Calculated properties

Compound	System	Theory	Remark	Defect-induced increase in the s-electron population of the atom's sphere
a-InGaZnO (In:Ga:Zn = 1:1:2)	Zn atom (with a share of the trapped electrons; neighbours O at 1.94, 2.02 and 2.17 Å; nearest metal In at 2.63 Å; 2.33 Å from the defect) at interstitial H (charge -1; as a hydroxyl; nearest metals Zn at 2.3 Å, Zn at 2.4 Å, In at 2.5 Å, Zn at 2.8 Å and Zn at 3.1 Å)	r²SCAN	a learned potential made the glass; metals trap two of the electrons, and in HSE06 such forms are almost never as stable as charge +1	0.06
amorphous InGaZnO4 of low density (4.75 g/cm³)	Ga atom (with a share of the trapped electrons; neighbours O at 1.77, 1.89, 1.90 and 1.92 Å; nearest metal Ga at 2.70 Å; 2.16 Å from the defect) at an O vacancy (charge 0; the missing O was bonded to 1 In, 2 Ga and 1 Zn; nearest metals Ga at 1.6 Å, In at 2.1 Å, Ga at 2.2 Å, Zn at 2.5 Å and Ga at 2.9 Å)	r²SCAN	a learned potential made the glass	0.05